DFT results

Formula  Symmetry  System  Method  Remark  Result  experiment
CdSnAsSb  No. 24  -  DFT-PBEsol  -  volume 31.0 Å³ per atom  -
cubic BN  -  +3.6% uniaxial strain along [111]  PBEsol on HSE06 bands+SOC  -  electron mobility at 300 K (mean over directions) 836.3 cm²/(V s); electron mobility at 300 K (along the stress) 649.2 cm²/(V s); electron mobility at 300 K (across the stress, on average) 929.9 cm²/(V s); hole mobility at 300 K (mean over directions) 270.4 cm²/(V s); hole mobility at 300 K (along the stress) 127.0 cm²/(V s); hole mobility at 300 K (across the stress, on average) 342.1 cm²/(V s)  BN (cubic, F-43m): hole mobility 500 cm²/(V s) (5e+18 carriers per cm³, Hall mobility, p-type); unstrained BN (cubic, F-43m): electron mobility 200 cm²/(V s) (300 K)
Ag$_{2}$SiS$_{3}$  No. 9  -3% uniaxial strain along [010]  AM05  -  energy relative to the unstrained cell 3.454 meV/atom; uniaxial stress, positive in tension -1.699 GPa  -
Cd2SSe  I-42d  -  Stillinger-Weber (force field)  without LO-TO splitting  top optical phonon 365 cm⁻¹  -
1T-SnS$_{2}$  -  -0.8% uniaxial strain along [11-20]  PBEsol on HSE06 bands+SOC  -  electron mobility at 300 K (mean over directions) 60.34 cm²/(V s); electron mobility at 300 K (along the stress) 57.40 cm²/(V s); electron mobility at 300 K (across the stress, on average) 61.81 cm²/(V s)  unstrained SnS2 (P-3m1): electron mobility 50 cm²/(V s) (single crystal)
RbBrF2  P63/mmc  -  DFT-PBEsol  -  static permittivity 5.4  -
MgCuP  F-43m  -  DFT-PBEsol  -  elastic constant C44 41.13 GPa; Poisson's ratio (Hill average) 0.297; longitudinal speed of sound in a polycrystal 5.883 km/s; transverse speed of sound in a polycrystal 3.159 km/s; elastic Debye temperature 416.8 K  -
Mg$_{2}$Ru$_{2}$P  No. 127  -  PET-OMat-S (machine-learned potential)  without LO-TO splitting  top optical phonon 414 cm⁻¹  -
Zn$_{3}$TeS$_{2}$  No. 24  +3% biaxial strain in the (001) plane  DFT-HSE06  -  computed band gap 1.69 eV  -
Hf$_{4}$Te$_{3}$Se  No. 5  -  DFT-r2SCAN  -  volume 22.5 Å³ per atom  -
LaRu$_{2}$Ge$_{2}$N  No. 69  -  PET-OMat-S (machine-learned potential)  -  volume 17.7 Å³ per atom  -
PdAgC$_{2}$  No. 166  -  DFT-HSE06  -  lowest optical phonon at the zone centre (negative if imaginary) 65.13 cm⁻¹  -
CaLaCd$_{2}$  No. 225  -  SevenNet-0 (machine-learned potential)  -  volume 29.6 Å³ per atom  -
NbMo$_{2}$Si$_{6}$  No. 21  -1% biaxial strain in the (001) plane  DFT-r2SCAN  -  volume 13.5 Å³ per atom  -
CsLiZnO$_{2}$  No. 119  -  DFT-r2SCAN  -  volume 15.3 Å³ per atom  -
NaCeOsH$_{6}$  No. 216  at 8 GPa  DFT-r2SCAN  -  largest spin moment on one atom 0.927 μB  -
Cu$_{4}$PtAl$_{5}$  No. 123  -  DFT-r2SCAN  -  volume 13.3 Å³ per atom  -
Pd$_{2}$AuSn$_{2}$  No. 156  -  DFT-PBEsol  -  energy of formation -0.42 eV per atom  -
Zr2PdGe  P4/mmm  -  DFT-PBEsol  -  volume 17.8 Å³ per atom  -
Ge$_{5}$Si  No. 4  -  DFT-PBEsol  -  lattice constant a 5.888 Å; lattice constant b 6.900 Å; lattice constant c 5.895 Å; density 5.425 g/cm³; mean distance to the nearest neighbour 2.452 Å; β of the conventional cell 90.09 °  -
Al$_{2}$AsSb  No. 156  -  DFT (LDA)  -  lowest optical phonon at the zone centre (negative if imaginary) 53.61 cm⁻¹  -
AgMnO$_{2}$  No. 12  +2% biaxial strain in the (100) plane, other dimensions held  DFT-HSE06  not the ground state  largest spin moment on one atom 3.556 μB; energy relative to the unstrained cell 12.03 meV/atom; mean in-plane stress, positive in tension 7.251 GPa  -
BeMgSn$_{2}$Sb$_{4}$  No. 121  -  DFT-PBEsol  -  lowest optical phonon at the zone centre (negative if imaginary) 46.49 cm⁻¹  -
Cd$_{2}$VO$_{4}$  No. 12  -  DFT-HSE06  -  net moment 0.14 μB per atom  -